First-principles data

1. SiS2 (space group P6_3/mmc, hexagonal): HSE06+D3(BJ) computed Eg^dir 1.288 eV
2. K2Al3 (space group I4/mmm, tetragonal): HISS+SOC computed Eg^dir 0.947 eV